With r2SCAN, we obtain for K2Li2ZrSe4 (space group C2/m) an electrons per atom (filled shells, K 3p) of 6.0, a band centre from the valence band top (filled shells, K 3p) of -13.61 eV, an electrons per atom (filled shells, Zr 4d) of 2.6, an electrons per atom (filled shells, Se 4p) of 5.0 and a band centre from the valence band top (filled shells, Se 4p) of -1.76 eV.
With r2SCAN, we obtain for BaMg2Au2Sn2 (space group R-3m, no. 166) an electrons per atom (filled shells, Sn 5p) of 3.8 and a band centre from the Fermi level (filled shells, Sn 5p) of -2.58 eV.
With r²SCAN+rVV10, we obtain for BaCu2BiSb (space group P4/nmm, no. 129) an electrons per atom (filled shells, Ba 5p) of 6.0, a band centre from the Fermi level (filled shells, Ba 5p) of -13.60 eV, an electrons per atom (filled shells, Cu 3d) of 9.8, a band centre from the Fermi level (filled shells, Cu 3d) of -2.88 eV, an electrons per atom (filled shells, Bi 6s) of 1.9 and a band centre from the Fermi level (filled shells, Bi 6s) of -11.01 eV.
With r2SCAN, we obtain for Mg5Si3 (space group I4/mcm) an electrons per atom (filled shells, Si 3p) of 4.1 and a band centre from the Fermi level (filled shells, Si 3p) of -2.90 eV.
With r²SCAN+rVV10, we obtain for BiSn3Se6 (space group P21/m, no. 11) an electrons per atom (filled shells, Bi 6s) of 2.0, a band centre from the Fermi level (filled shells, Bi 6s) of -11.03 eV, an electrons per atom (filled shells, Bi 6p) of 2.4, an electrons per atom (filled shells, Sn 5s) of 1.5, a band centre from the Fermi level (filled shells, Sn 5s) of -7.04 eV and an electrons per atom (filled shells, Sn 5p) of 2.0.
Calculations on Na2Pd2USe4 (space group C2/m) with r2SCAN yield an electrons per atom (filled shells, Pd 4d) of 9.2, a band centre from the Fermi level (filled shells, Pd 4d) of -2.52 eV, an electrons per atom (filled shells, U 6d) of 2.7, an electrons per atom (filled shells, U 5f) of 2.9, a band centre from the Fermi level (filled shells, U 5f) of -1.12 eV and an electrons per atom (filled shells, Se 4p) of 4.5.
With r2SCAN, we obtain for CuGa5 (space group I4/mcm, no. 140) an electrons per atom (filled shells, Cu 3d) of 9.6, a band centre from the Fermi level (filled shells, Cu 3d) of -4.19 eV, an electrons per atom (filled shells, Ga 4s) of 1.2, a band centre from the Fermi level (filled shells, Ga 4s) of -6.04 eV, an electrons per atom (filled shells, Ga 4p) of 2.0 and a band centre from the Fermi level (filled shells, Ga 4p) of -4.45 eV.
With r²SCAN+rVV10, we obtain for Hg2Tl6Se2S (space group C2/m, no. 12) an electrons per atom (filled shells, Hg 5d) of 9.9, a band centre from the valence band top (filled shells, Hg 5d) of -7.08 eV, an electrons per atom (filled shells, Tl 6s) of 1.8, a band centre from the valence band top (filled shells, Tl 6s) of -5.21 eV, an electrons per atom (filled shells, Tl 6p) of 1.3 and an electrons per atom (filled shells, Se 4p) of 4.5.
With r2SCAN, we obtain for SrPd4CuIn2 (space group R-3m, no. 166) an electrons per atom (filled shells, In 5p) of 2.2 and a band centre from the Fermi level (filled shells, In 5p) of -3.02 eV.
With r2SCAN, we obtain for CrNiSb2 (space group P-3m1, no. 164) an electrons per atom (filled shells, Sb 5p) of 3.5 and a band centre from the Fermi level (filled shells, Sb 5p) of -3.69 eV.
With r2SCAN, we obtain for Hf4NbC4 (space group I4/m, no. 87) an electrons per atom (filled shells, Hf 5d) of 2.8, an electrons per atom (filled shells, Nb 4d) of 3.9, a band centre from the Fermi level (filled shells, Nb 4d) of -2.75 eV, an electrons per atom (filled shells, C 2p) of 3.3 and a band centre from the Fermi level (filled shells, C 2p) of -3.37 eV.
With r2SCAN, we obtain for Hf2AlGe3 (space group Amm2) an electrons per atom (filled shells, Ge 4p) of 2.8 and a band centre from the Fermi level (filled shells, Ge 4p) of -3.54 eV.
With r2SCAN, we obtain for YSbO4 (space group P21/c, no. 14) an electrons per atom (filled shells, O 2p) of 5.0 and a band centre from the valence band top (filled shells, O 2p) of -1.95 eV.
Calculations on La2Pd3AuSi4 (space group P-4m2) with r2SCAN yield an electrons per atom (filled shells, Au 5d) of 9.5, a band centre from the Fermi level (filled shells, Au 5d) of -5.43 eV, an electrons per atom (filled shells, Si 3p) of 2.9 and a band centre from the Fermi level (filled shells, Si 3p) of -3.31 eV.
With r2SCAN, we obtain for Ni4Rh3Zn (space group I4/mmm) an electrons per atom (filled shells, Ni 3d) of 8.8, a band centre from the Fermi level (filled shells, Ni 3d) of -2.15 eV, an electrons per atom (filled shells, Rh 4d) of 8.4, a band centre from the Fermi level (filled shells, Rh 4d) of -2.96 eV, an electrons per atom (filled shells, Zn 3d) of 10 and a band centre from the Fermi level (filled shells, Zn 3d) of -7.20 eV.
With r²SCAN+rVV10, we obtain for P4S10 (space group P-1) an electrons per atom (filled shells, P 3p) of 2.8, an electrons per atom (filled shells, S 3p) of 4.4 and a band centre from the valence band top (filled shells, S 3p) of -2.60 eV.
With r2SCAN, we obtain for LaAg4In8 (space group I4/mmm) an electrons per atom (filled shells, In 5s) of 1.2, a band centre from the Fermi level (filled shells, In 5s) of -5.61 eV, an electrons per atom (filled shells, In 5p) of 2.1 and a band centre from the Fermi level (filled shells, In 5p) of -3.58 eV.
Calculations on HfP2 (hafnium diphosphide) (space group Pnma, no. 62) with r2SCAN yield an electrons per atom (filled shells, Hf 5d) of 3.1, a band centre from the Fermi level (filled shells, Hf 5d) of -4.19 eV, an electrons per atom (filled shells, P 3p) of 3.5 and a band centre from the Fermi level (filled shells, P 3p) of -4.29 eV.
With r²SCAN+rVV10, we obtain for Rb2CdCl4 (space group I4/mmm) an electrons per atom (filled shells, Rb 4p) of 6.0, a band centre from the valence band top (filled shells, Rb 4p) of -8.72 eV, an electrons per atom (filled shells, Cd 4d) of 10, a band centre from the valence band top (filled shells, Cd 4d) of -6.53 eV, an electrons per atom (filled shells, Cl 3p) of 5.7 and a band centre from the valence band top (filled shells, Cl 3p) of -1.10 eV.
Calculations on Tl2TiO3 (space group Pnma, no. 62) with r2SCAN yield an electrons per atom (filled shells, O 2p) of 4.9 and a band centre from the valence band top (filled shells, O 2p) of -2.64 eV.
With r2SCAN, we obtain for ScZrRu (space group Ima2, no. 46) an electrons per atom (filled shells, Sc 3d) of 1.7, a band centre from the Fermi level (filled shells, Sc 3d) of -1.75 eV, an electrons per atom (filled shells, Zr 4d) of 3.0, a band centre from the Fermi level (filled shells, Zr 4d) of -1.95 eV, an electrons per atom (filled shells, Ru 4d) of 7.5 and a band centre from the Fermi level (filled shells, Ru 4d) of -2.41 eV.
With r2SCAN, we obtain for Ba5B4TeO14 (space group P4/mnc, no. 128) an electrons per atom (filled shells, Te 5p) of 1.3, a band centre from the valence band top (filled shells, Te 5p) of -5.91 eV, an electrons per atom (filled shells, O 2p) of 5.1 and a band centre from the valence band top (filled shells, O 2p) of -2.32 eV.
Calculations on Ba3LaRh2O9 (space group P-3m1, no. 164) with r2SCAN yield an electrons per atom (filled shells, Ba 5p) of 5.9, a band centre from the Fermi level (filled shells, Ba 5p) of -11.80 eV, an electrons per atom (filled shells, La 5d) of 1.4, a band centre from the Fermi level (filled shells, La 5d) of -3.48 eV, an electrons per atom (filled shells, La 4f) of 0.3 and a band centre from the Fermi level (filled shells, La 4f) of -2.53 eV.
With r2SCAN, we obtain for Ti3BBi (space group P63/mmc) an electrons per atom (filled shells, Ti 3d) of 3.0, a band centre from the Fermi level (filled shells, Ti 3d) of -1.97 eV, an electrons per atom (filled shells, B 2p) of 2.5, a band centre from the Fermi level (filled shells, B 2p) of -3.11 eV, an electrons per atom (filled shells, Bi 6s) of 1.6 and a band centre from the Fermi level (filled shells, Bi 6s) of -12.21 eV.